Computed values

At the LAK on r2SCAN geometries level, an In atom (bonded to 6 O; 3.07 Å from the defect) at interstitial H (charge -1; as a hydroxyl; nearest metals Ga at 2.5 Å, In at 2.6 Å, Zn at 2.8 Å, Zn at 2.9 Å and In at 3.1 Å) in glassy InGaZnO₄ (remark: such values missed their lab check, which had only other elements; a learned potential made the glass; it may ionize in a larger cell; metals trap two of the electrons, and in HSE06 such forms are almost never as stable as charge +1) shows a quadrupole coupling C_Q of ¹¹⁵In of 108 MHz.
According to r2SCAN+rVV10, the reaction OH(surface) + HCl(g) → Cl(surface) + H2O(g) on SiO₂ (amorphous, OH-terminated, rearranged) with Cl substituted for OH at an areal density of 1.4 nm⁻² (lateral cell area of 1.45 nm²) (remark: not checked against measurements; one patch of a glass that a learned potential made) has a mean reaction energy (from zero up to this coverage) of 0.19 eV and a mean reaction energy (from 0.7 per nm² up to this coverage) of 0.19 eV.